Zn5CdS2Se4 in R3
functional: r2SCAN
CBM effective mass: 0.15 m_0

hexagonal NbMo3N4 in P-6m2, V_N[0] defect (next to 6 Mo), cell size N_atoms = 32
functional: r2SCAN
density of states within about 0.4 eV of the Fermi energy: 0.331 states/eV per atom

orthorhombic Cd3SSe2 in Imm2
functional: PBEsol
cell length a: 4.245 angstrom
b lattice parameter: 12.74 angstrom
c lattice constant: 5.998 angstrom
density ρ: 5.397 g/cm^3
average nearest-neighbour interatomic distance: 2.564 angstrom
closest atom–atom distance: 2.527 angstrom

CdHg4Te5 in I-4m2, (100) surface, 9.4 Å film
functional: PBEsol+D3
theoretical lowest direct band-gap energy E_dir: 1.026 eV
lab value: bulk Hg0.8Cd0.2Te (alloy, F-43m): band gap = 0.16 eV (298 K, optical absorption)